C2Si3 (Cm) / r2SCAN / density 3.029 g/cm³ / mean distance to the nearest neighbour 1.823 Å / lattice constant a 10.38 Å / lattice constant b 2.780 Å / lattice constant c 9.245 Å / β of the conventional cell 117.1 °
Co3Fe6Si2Ge (C2/m) / r2SCAN / density 7.644 g/cm³ / mean distance to the nearest neighbour 2.483 Å / lattice constant a 8.982 Å / lattice constant b 4.983 Å / lattice constant c 6.227 Å / β of the conventional cell 92.98 °
Ru2NbTi (Cmcm) / r2SCAN / density 9.429 g/cm³ / mean distance to the nearest neighbour 2.678 Å / lattice constant a 6.247 Å / lattice constant b 8.801 Å / lattice constant c 4.393 Å / mean distance from the Nb site to its 8 nearest neighbours 2.704 Å
ZnSnBaSb2 (Cmc21) / PBEsol / density 6.247 g/cm³ / mean distance to the nearest neighbour 2.936 Å
Ga7As3Sb4 (R3m) / r2SCAN / density 5.429 g/cm³ / mean distance to the nearest neighbour 2.538 Å / lattice constant a 4.203 Å / lattice constant c 71.95 Å / mean distance from the Ga site to its 4 nearest neighbours 2.574 Å
Bi3In6Te2Se (C2/m) / r2SCAN / density 7.716 g/cm³ / mean distance to the nearest neighbour 3.024 Å / lattice constant a 13.76 Å / lattice constant b 6.209 Å / lattice constant c 8.748 Å / β of the conventional cell 108.2 °
Mg4HgO5 (I4/m) / r2SCAN / density 5.978 g/cm³ / mean distance to the nearest neighbour 2.062 Å / lattice constant a 6.980 Å / lattice constant c 4.308 Å / mean distance from the Mg site to its 6 nearest neighbours 2.162 Å
AlGaCuZr (Pmmm) / r2SCAN / density 6.497 g/cm³ / mean distance to the nearest neighbour 2.805 Å / lattice constant a 3.967 Å / lattice constant b 3.968 Å / lattice constant c 4.083 Å / mean distance from the Zr site to its 12 nearest neighbours 2.833 Å
Y4NbV3Si4 (I-42m) / r2SCAN (remark: doubtful) / density 5.039 g/cm³ / mean distance to the nearest neighbour 2.699 Å / lattice constant a 5.528 Å / lattice constant c 15.39 Å / mean distance from the Y site to its 5 nearest neighbours 2.998 Å
AlGaIn2Sb3As (P1) / HSE06 / density 5.266 g/cm³ / mean distance to the nearest neighbour 2.599 Å / lattice constant a 6.240 Å / lattice constant b 6.242 Å / lattice constant c 7.598 Å / mean distance from As to its 4 nearest neighbours 2.582 Å
K2CsI3 (P-3m1) / r2SCAN / density 3.341 g/cm³ / mean distance to the nearest neighbour 3.619 Å / lattice constant a 5.155 Å / lattice constant c 12.78 Å / mean distance from the I site to its 6 nearest neighbours 3.664 Å
Rb4CsCl5 (Immm) / HSE06 / density 2.827 g/cm³ / mean distance to the nearest neighbour 3.329 Å / lattice constant a 4.756 Å / lattice constant b 6.754 Å / lattice constant c 23.84 Å / mean distance from Cl to its 6 nearest neighbours 3.372 Å